Calculations on TiCu$_{3}$NaSe$_{4}$ in No. 215 with PBEsol yield a formation energy of -0.65 eV/atom.

Calculations on Hf$_{2}$LaKO$_{6}$ in No. 121 with PBE (remark: doubtful: it includes the strain energy of another functional's geometry) yield a formation energy of -3.31 eV/atom.

Calculations on Ga$_{2}$CO in No. 156 with PBE yield a formation energy of -0.46 eV/atom.

Calculations on Ti$_{2}$Si$_{3}$C$_{5}$ in No. 160 with PBEsol yield a formation energy of -0.12 eV/atom.